Computed values

MoC (P6̄m2), sodium diffusion via vacancies, on Mo's site, paired with a vacancy of Mo, rich limits set by the pure elements or spontaneous vacancies, ignoring other compounds by r2SCAN (remark: this method missed its lab check; diffusion in real samples may be far faster) -> activation energy of diffusion with equilibrium vacancies (Mo-rich) 8.32 eV, activation energy of diffusion with equilibrium vacancies (C-rich) 7.89 eV
Ru₂Al₃ (I4/mmm), magnesium diffusion via vacancies, on Al's site, paired with a vacancy of Al, rich limits set by the pure elements or spontaneous vacancies, ignoring other compounds by RPBE on r2SCAN geometries (remark: the same calculation in r2SCAN missed its lab check; an upper bound; diffusion in real samples may be far faster) -> activation energy of diffusion with equilibrium vacancies (Ru-rich) 2.63 eV, activation energy of diffusion with equilibrium vacancies (Al-rich) 3.75 eV
AuAl₂ (Fm3̄m), beryllium diffusion via vacancies, on Al's site, paired with a vacancy of Al, rich limits set by the pure elements or spontaneous vacancies, ignoring other compounds by optB86b-vdW on r2SCAN geometries (remark: the same calculation in r2SCAN missed its lab check; diffusion in real samples may be far faster) -> activation energy of diffusion with equilibrium vacancies (Au-rich) 2.21 eV, activation energy of diffusion with equilibrium vacancies (Al-rich) 2.87 eV
IrSi (Pnma), titanium diffusion via vacancies, on Ir's site, paired with a vacancy of Ir, axes b < a < c, rich limits set by the pure elements or spontaneous vacancies, ignoring other compounds by PBEsol on r2SCAN geometries (remark: the same calculation in r2SCAN missed its lab check; an upper bound; diffusion in real samples may be far faster) -> activation energy of diffusion with equilibrium vacancies (Ir-rich) 4.86 eV, activation energy of diffusion with equilibrium vacancies (Si-rich) 3.41 eV
Pd₂Si (P6̄2m), antimony diffusion via vacancies, on Pd's site, paired with a vacancy of Pd, rich limits set by the pure elements or spontaneous vacancies, ignoring other compounds by PBEsol on r2SCAN geometries (remark: the same calculation in r2SCAN missed its lab check; the whole cell distorts, so it may depend on the cell's size; an upper bound; diffusion in real samples may be far faster) -> activation energy of diffusion with equilibrium vacancies (Pd-rich) 2.63 eV, activation energy of diffusion with equilibrium vacancies (Si-rich) 1.49 eV
OsAl (Pm3̄m), yttrium diffusion via vacancies, on Al's site, paired with a vacancy of Al, rich limits set by the pure elements or spontaneous vacancies, ignoring other compounds by r2SCAN (remark: this method missed its lab check; an upper bound; diffusion in real samples may be far faster) -> activation energy of diffusion with equilibrium vacancies (Os-rich) 5.97 eV, activation energy of diffusion with equilibrium vacancies (Al-rich) 6.86 eV
Re (P63/mmc), Rh migration by the vacancy mechanism, on Re's site, paired with a vacancy of Re by PBEsol on r2SCAN geometries (remark: the same calculation in r2SCAN missed its lab check on differences between solutes) -> activation energy of diffusion with equilibrium vacancies 5.60 eV, activation energy of diffusion at a fixed vacancy concentration 2.11 eV
ZrB₂ (P6/mmm), beryllium diffusion via vacancies, on Zr's site, paired with a vacancy of Zr, rich limits set by the pure elements or spontaneous vacancies, ignoring other compounds by optB86b-vdW on r2SCAN geometries (remark: the same calculation in r2SCAN missed its lab check; may not be converged with the cell's size; an upper bound; diffusion in real samples may be far faster) -> activation energy of diffusion with equilibrium vacancies (Zr-rich) 9.66 eV, activation energy of diffusion with equilibrium vacancies (B-rich) 6.50 eV
TiSi (Pnma), tantalum diffusion via vacancies, on Ti's site, paired with a vacancy of Ti, axes b < c < a, rich limits set by the pure elements or spontaneous vacancies, ignoring other compounds by RPBE on r2SCAN geometries (remark: the same calculation in r2SCAN missed its lab check; diffusion in real samples may be far faster) -> activation energy of diffusion with equilibrium vacancies (Ti-rich) 6.77 eV, activation energy of diffusion with equilibrium vacancies (Si-rich) 5.29 eV
Mo3Al (Pm-3n), Sb migration by the vacancy mechanism, starting from Sb on Mo's site and a vacancy of Mo, whose lowest pair has Sb moved to Al's site, rich limits set by the pure elements or spontaneous vacancies, ignoring other compounds by PBEsol on r2SCAN geometries (remark: the same calculation in r2SCAN missed its lab check; an upper bound; diffusion in real samples may be far faster) -> activation energy of diffusion with equilibrium vacancies (Mo-rich) 5.39 eV, activation energy of diffusion with equilibrium vacancies (Al-rich) 5.07 eV
NbC (Fm-3m), Bi migration by the vacancy mechanism, on Nb's site, paired with a vacancy of Nb, rich limits set by the pure elements or spontaneous vacancies, ignoring other compounds by r2SCAN (remark: this method missed its lab check; an upper bound; diffusion in real samples may be far faster) -> activation energy of diffusion with equilibrium vacancies (Nb-rich) 6.59 eV, activation energy of diffusion with equilibrium vacancies (C-rich) 6.53 eV
MoN (Pnma), gold diffusion via vacancies, on Mo's site, paired with a vacancy of Mo, axes b < c < a, rich limits set by the pure elements or spontaneous vacancies, ignoring other compounds by RPBE on r2SCAN geometries (remark: the same calculation in r2SCAN missed its lab check; the perfect host can distort, which makes this less sure; a structure wasn't relaxed in its final electronic state; diffusion in real samples may be far faster) -> activation energy of diffusion with equilibrium vacancies (Mo-rich) 2.60 eV, activation energy of diffusion with equilibrium vacancies (N-rich) 2.16 eV
V2N (P-31m), Be migration by the vacancy mechanism, on V's site, paired with a vacancy of V, rich limits set by the pure elements or spontaneous vacancies, ignoring other compounds by RPBE on r2SCAN geometries (remark: the same calculation in r2SCAN missed its lab check; a structure wasn't relaxed in its final electronic state; diffusion in real samples may be far faster) -> activation energy of diffusion with equilibrium vacancies (V-rich) 4.60 eV, activation energy of diffusion with equilibrium vacancies (N-rich) 3.33 eV
Nb₂N (P3̄1m), iridium diffusion via vacancies, on Nb's site, paired with a vacancy of Nb, rich limits set by the pure elements or spontaneous vacancies, ignoring other compounds by PBEsol on r2SCAN geometries (remark: the same calculation in r2SCAN missed its lab check; diffusion in real samples may be far faster) -> activation energy of diffusion with equilibrium vacancies (Nb-rich) 5.62 eV, activation energy of diffusion with equilibrium vacancies (N-rich) 4.01 eV
RhSi (Pnma), sodium diffusion via vacancies, on Si's site, paired with a vacancy of Si, axes b < a < c, rich limits set by the pure elements or spontaneous vacancies, ignoring other compounds by optB86b-vdW on r2SCAN geometries (remark: the same calculation in r2SCAN missed its lab check; diffusion in real samples may be far faster) -> activation energy of diffusion with equilibrium vacancies (Rh-rich) 2.14 eV, activation energy of diffusion with equilibrium vacancies (Si-rich) 3.70 eV
TiSi₂ (Fddd), beryllium diffusion via vacancies, on Si's site, paired with a vacancy of Si, axes a < b < c, rich limits set by the pure elements or spontaneous vacancies, ignoring other compounds by PBEsol on r2SCAN geometries (remark: the same calculation in r2SCAN missed its lab check; diffusion in real samples may be far faster) -> activation energy of diffusion with equilibrium vacancies (Ti-rich) 2.58 eV, activation energy of diffusion with equilibrium vacancies (Si-rich) 3.59 eV
ZrC (Fm-3m), Ni migration by the vacancy mechanism, on C's site, paired with a vacancy of C, rich limits set by the pure elements or spontaneous vacancies, ignoring other compounds by optB86b-vdW on r2SCAN geometries (remark: the same calculation in r2SCAN missed its lab check; diffusion in real samples may be far faster) -> activation energy of diffusion with equilibrium vacancies (Zr-rich) 2.57 eV, activation energy of diffusion with equilibrium vacancies (C-rich) 3.76 eV
Mo₃Si (Pm3̄n), indium diffusion via vacancies, on Mo's site, paired with a vacancy of Mo, rich limits set by the pure elements or spontaneous vacancies, ignoring other compounds by PBEsol on r2SCAN geometries (remark: the same calculation in r2SCAN missed its lab check; an upper bound; diffusion in real samples may be far faster) -> activation energy of diffusion with equilibrium vacancies (Mo-rich) 4.15 eV, activation energy of diffusion with equilibrium vacancies (Si-rich) 3.65 eV
Ru (P6₃/mmc), calcium diffusion via vacancies, on Ru's site, paired with a vacancy of Ru by optB86b-vdW on r2SCAN geometries (remark: the same calculation in r2SCAN missed its lab check on differences between solutes) -> activation energy of diffusion with equilibrium vacancies 4.36 eV, activation energy of diffusion at a fixed vacancy concentration 1.43 eV
ZrN (Fm3̄m), germanium diffusion via vacancies, on N's site, paired with a vacancy of N, rich limits set by the pure elements or spontaneous vacancies, ignoring other compounds by PBEsol on r2SCAN geometries (remark: the same calculation in r2SCAN missed its lab check; diffusion in real samples may be far faster) -> activation energy of diffusion with equilibrium vacancies (Zr-rich) 3.32 eV, activation energy of diffusion with equilibrium vacancies (N-rich) 6.29 eV
RuAl (Pm3̄m), rhodium diffusion via vacancies, on Al's site, paired with a vacancy of Al, rich limits set by the pure elements or spontaneous vacancies, ignoring other compounds by PBEsol on r2SCAN geometries (remark: the same calculation in r2SCAN missed its lab check; a lower, disordered structure isn't counted; an upper bound; the vacancy wasn't relaxed in its final electronic state; diffusion in real samples may be far faster) -> activation energy of diffusion with equilibrium vacancies (Ru-rich) 5.60 eV, activation energy of diffusion with equilibrium vacancies (Al-rich) 6.86 eV
ZrSi₂ (Cmcm), rhodium diffusion via vacancies, on Si's site, paired with a vacancy of Si, axes c < a < b, rich limits set by the pure elements or spontaneous vacancies, ignoring other compounds by optB86b-vdW on r2SCAN geometries (remark: the same calculation in r2SCAN missed its lab check; diffusion in real samples may be far faster) -> activation energy of diffusion with equilibrium vacancies (Zr-rich) 1.63 eV, activation energy of diffusion with equilibrium vacancies (Si-rich) 2.63 eV
Ta (Im-3m), Ir migration by the vacancy mechanism, on Ta's site, paired with a vacancy of Ta by r2SCAN (remark: this method missed its lab check on differences between solutes) -> activation energy of diffusion with equilibrium vacancies 5.02 eV, activation energy of diffusion at a fixed vacancy concentration 1.85 eV
NbAl₃ (I4/mmm), ruthenium diffusion via vacancies, starting from Ru on Al's site and a vacancy of Al, whose lowest pair has Ru moved to Nb's site, rich limits set by the pure elements or spontaneous vacancies, ignoring other compounds by r2SCAN (remark: this method missed its lab check; diffusion in real samples may be far faster) -> activation energy of diffusion with equilibrium vacancies (Nb-rich) 2.87 eV, activation energy of diffusion with equilibrium vacancies (Al-rich) 3.51 eV
Ti₃SiC₂ (P6₃/mmc), bismuth diffusion via vacancies, on Si's site, paired with a vacancy of Si by RPBE on r2SCAN geometries (remark: the same calculation in r2SCAN missed its lab check; diffusion in real samples may be far faster) -> activation energy of diffusion with equilibrium vacancies (against bulk Si) 2.58 eV
HfN (Fm3̄m), palladium diffusion via vacancies, on N's site, paired with a vacancy of N, rich limits set by the pure elements or spontaneous vacancies, ignoring other compounds by r2SCAN (remark: this method missed its lab check; diffusion in real samples may be far faster) -> activation energy of diffusion with equilibrium vacancies (Hf-rich) 3.26 eV, activation energy of diffusion with equilibrium vacancies (N-rich) 4.15 eV
Ti₂AlN (P6₃/mmc), calcium diffusion via vacancies, on Al's site, paired with a vacancy of Al by r2SCAN (remark: this method missed its lab check; diffusion in real samples may be far faster) -> activation energy of diffusion with equilibrium vacancies (against bulk Al) 3.82 eV
TaSi₂ (P6₂22), rhenium diffusion via vacancies, on Ta's site, paired with a vacancy of Ta, rich limits set by the pure elements or spontaneous vacancies, ignoring other compounds by RPBE on r2SCAN geometries (remark: the same calculation in r2SCAN missed its lab check; an upper bound; diffusion in real samples may be far faster) -> activation energy of diffusion with equilibrium vacancies (Ta-rich) 8.20 eV, activation energy of diffusion with equilibrium vacancies (Si-rich) 6.87 eV
Ti₂AlC (P6₃/mmc), palladium diffusion via vacancies, on Al's site, paired with a vacancy of Al by r2SCAN (remark: this method missed its lab check; diffusion in real samples may be far faster) -> activation energy of diffusion with equilibrium vacancies (against bulk Al) 3.77 eV
Ni₃Si (Pm3̄m), copper diffusion via vacancies, on Ni's site, paired with a vacancy of Ni, rich limits set by the pure elements or spontaneous vacancies, ignoring other compounds by optB86b-vdW on r2SCAN geometries (remark: the same calculation in r2SCAN missed its lab check; an upper bound; diffusion in real samples may be far faster) -> activation energy of diffusion with equilibrium vacancies (Ni-rich) 2.47 eV, activation energy of diffusion with equilibrium vacancies (Si-rich) 1.87 eV
NbN (P6̄m2), manganese diffusion via vacancies, on N's site, paired with a vacancy of N, rich limits set by the pure elements or spontaneous vacancies, ignoring other compounds by optB86b-vdW on r2SCAN geometries (remark: the same calculation in r2SCAN missed its lab check; an upper bound; a lower path may be missing; diffusion in real samples may be far faster) -> activation energy of diffusion with equilibrium vacancies (Nb-rich) 4.52 eV, activation energy of diffusion with equilibrium vacancies (N-rich) 7.19 eV
Cu (Fm3̄m), antimony diffusion via vacancies, on Cu's site, paired with a vacancy of Cu by optB86b-vdW on r2SCAN geometries (remark: the same calculation in r2SCAN missed its lab check on differences between solutes) -> activation energy of diffusion with equilibrium vacancies 1.55 eV, activation energy of diffusion at a fixed vacancy concentration 0.41 eV